ωB97M-V//ωB97X-D3(BJ) gives gaseous GeCl3(NSi2H6) (name: trichloro(disilylamino)germane) (remark: not checked against measurements) a vertical ionization energy of 10.13 eV, an adiabatic ionization potential of 9.46 eV, a VEA of 0.11 eV, an adiabatic electron affinity (EA_a) of 1.71 eV and a vertical detachment energy (VDE) of the anion of 3.59 eV.
ωB97M-V//ωB97X-D3(BJ) predicts that gaseous FeCl(CO)4 (name: tetracarbonylchloroiron) (remark: not checked against measurements) has a vertical ionization energy of 8.19 eV.
CCSD(T)//ωB97X-D3(BJ) predicts that gaseous SiCl2(NCO) (name: dichloro(isocyanato)silicon) (remark: not checked against measurements) has a vertical ionization energy of 8.94 eV, an adiabatic ionization potential of 7.62 eV, a VEA of 1.90 eV, an adiabatic electron affinity (EA_a) of 2.93 eV and a vertical detachment energy (VDE) of the anion of 3.83 eV.
CCSD(T)//ωB97X-D3(BJ) predicts that gaseous CuCl(CO) (name: carbonylchlorocopper) (remark: not checked against measurements) has a vertical ionization energy of 10.19 eV, an adiabatic ionization potential of 10.24 eV, a VEA of 0.31 eV, an adiabatic electron affinity (EA_a) of 0.56 eV and a vertical detachment energy (VDE) of the anion of 0.95 eV.
PBE0-D3(BJ)//ωB97X-D3(BJ) predicts that gaseous BCl2(acac) (name: (acetylacetonato)dichloroborane) (remark: not checked against measurements) has a vertical ionization energy of 9.54 eV, an adiabatic ionization potential of 9.05 eV, a VEA of 1.02 eV, an adiabatic electron affinity (EA_a) of 1.42 eV and a vertical detachment energy (VDE) of the anion of 1.77 eV.
r2SCAN-D4//ωB97X-D3(BJ) predicts that gaseous AlCl2(NHtBu) (name: (tert-butylamido)dichloroaluminium) (remark: this method's mean absolute error is over its lab check's limit) has a vertical ionization energy of 8.93 eV.
ωB97M-V//ωB97X-D3(BJ) gives gaseous SiH2(tBu) (name: (tert-butyl)dihydridosilicon) (remark: not checked against measurements) a vertical ionization energy of 7.76 eV, an adiabatic ionization potential of 6.73 eV, a VEA of 0.80 eV and a vertical detachment energy (VDE) of the anion of 1.85 eV.
PBE0-D3(BJ)//ωB97X-D3(BJ) gives gaseous Hf(MeCp)2Me (name: methylbis(methylcyclopentadienyl)hafnium) (remark: not checked against measurements) a vertical ionization energy of 5.47 eV, an adiabatic ionization potential of 5.43 eV, an adiabatic electron affinity (EA_a) of 0.15 eV and a vertical detachment energy (VDE) of the anion of 0.22 eV.
ωB97M-V//ωB97X-D3(BJ) predicts that gaseous Cu(CO)2 (name: dicarbonylcopper) (remark: not checked against measurements) has a vertical ionization energy of 6.02 eV, an adiabatic ionization potential of 5.82 eV, a VEA of 0.57 eV, an adiabatic electron affinity (EA_a) of 0.66 eV and a vertical detachment energy (VDE) of the anion of 0.76 eV.
PBE0-D3(BJ)//ωB97X-D3(BJ) predicts that gaseous BCl2(OSiMe3) (name: dichloro(trimethylsiloxy)borane) (remark: not checked against measurements) has a vertical ionization energy of 10.24 eV and an adiabatic ionization potential of 9.57 eV.
PBE0-D3(BJ)//ωB97X-D3(BJ) gives gaseous TiCl(NH2) (name: amidochlorotitanium) (remark: not checked against measurements) a vertical ionization energy of 7.38 eV, an adiabatic ionization potential of 7.15 eV, a VEA of 0.62 eV, an adiabatic electron affinity (EA_a) of 0.67 eV and a vertical detachment energy (VDE) of the anion of 0.72 eV.
PBE0-D3(BJ)//ωB97X-D3(BJ) gives gaseous GaH2(NMe3) (name: dihydrido(trimethylamine)gallium) (remark: not checked against measurements) a vertical ionization energy of 6.33 eV, an adiabatic ionization potential of 5.33 eV, an adiabatic electron affinity (EA_a) of 0.48 eV and a vertical detachment energy (VDE) of the anion of 0.95 eV.